Task: estimate the DFT-PBEsol result for Sc2Rh4Ni2BC (P4/mmm, no. 123) ((2,2) superlattice).
Answer: average DOS within approximately ±0.4 eV of the Fermi level 0.439 states/eV per atom

Q: What does PET-OMat-S (machine-learned potential) give for Sr2SbBr (R-3m)?
A: The Voigt–Reuss–Hill shear modulus is 11.13 GPa, the VRH Young's modulus is 28.31 GPa, the elastic stiffness c11 is 45.25 GPa, the elastic stiffness c12 is 17.25 GPa, the elastic stiffness c13 is 12.00 GPa and the elastic stiffness c33 is 24.14 GPa.